First-principles data

Q: What does GGA-PBE give for CoSi in P63/mmc, #194?
A: The near-Fermi-level density of states (DOS, window half-width ≈ 0.2 eV) is 0.494 states/eV per atom and the average Fermi velocity is 5.412 10⁵ m/s.

Task: estimate the PBE+D3 result for CuH2 in P42/mnm, #136 (remark: doubtful: it relaxed to a cell whose proportions differ from the given one's by over 8%).
Answer: ΔE_f 0.27 eV atom⁻¹

Task: estimate the GFN1-xTB (tight binding) result for Ga3TiN4 in Pm-3m, #221.
Answer: arithmetic mean of the Voigt and Reuss shear moduli 76.02 GPa, Young's modulus (Voigt–Reuss–Hill average) 187.8 GPa, single-crystal elastic constant C11 225.3 GPa, single-crystal elastic constant C12 64.62 GPa, single-crystal elastic constant C44 73.26 GPa and ν (Hill average) 0.235

Task: estimate the r²SCAN result for Ca4CsAsO3 in P-6m2, #187.
Answer: hole conductivity effective mass (directional harmonic mean) 2.128 mₑ